Computed values

We ran mTASK on Na$_{2}$YBiTeSe$_{3}$ [Pm, monoclinic] and found that its mean electron effective mass is 0.34 m_e.

We ran HSE06+D3(BJ) on NbTi2Se6 [R-3] and found that its formation energy is -1.15 eV/atom.

We ran MACE-MPA-0 (machine-learned potential) on Y2Ga [I4/mcm] (remark: without LO-TO splitting) and found that its highest zone-center phonon frequency is 140 cm-1.

When Al$_{3}$GaN$_{2}$As$_{2}$ [Amm2, orthorhombic] is calculated with HSE06, the density of states within about 0.4 eV of the Fermi level is 0.115 states/eV per atom.

We ran rVV10 on NbMo$_{3}$Se$_{8}$ [P-6m2, hexagonal] (remark: without LO-TO splitting) and found that its highest zone-center phonon frequency is 323 cm-1.

We ran r2SCAN on AlAs (shear strain of +3% between the [001] and [110] directions) and found that its lowest optical phonon at the zone centre (negative if imaginary) is 353.2 cm⁻¹, its mean lattice thermal conductivity at 300 K is 99.00 W/(m K) and its mean lattice thermal conductivity at 300 K with a single isotope of each element is 99.00 W/(m K). In the lab, unstrained AlAs (zincblende, F-43m) shows a thermal conductivity of 0.8 W/(cm K).

When Ag2ScInS4 [I-4] (+3.6% shear strain between [001] and [100]) is calculated with PBEsol, the static dielectric constant is 10.2.

We ran r2SCAN on AuAlSe$_{2}$ [P4$_{2}$/m, tetragonal] and found that its mean electron effective mass is 0.55 m_e.